crystal  symmetry  theory  volume per atom [Å3/atom]
SrMg5P4  P-3m1  SevenNet-0+D3(BJ) (machine-learned potential)  20.6